Pd14SnTe in P4/mmm, No. 123 | r2SCAN meta-GGA | average interband dielectric loss factor ε″ over the 800–2500 nm band: 51